Compound & Method & Remark & Base-10 logarithm of the high-pressure limiting rate constant (in s⁻¹) at 200 °C & Base-10 logarithm of the high-pressure limiting rate constant (in s⁻¹) at 300 °C & Base-10 logarithm of the high-pressure limiting rate constant (in s⁻¹) at 400 °C \\
\hline
the gas-phase reaction ZnH(OMe) → ZnH2 + HCHO & transition-state theory on r2SCAN-D4//PBE0-D3(BJ) & not checked against measurements & -2.9 & 0.0 & 1.9 \\
gas-phase reaction S(OiPr)2 → SH(OiPr) + Me2CO & transition-state theory on CCSD(T)//PBE0-D3(BJ) & not checked against measurements & -10.4 & -6.1 & -3.2 \\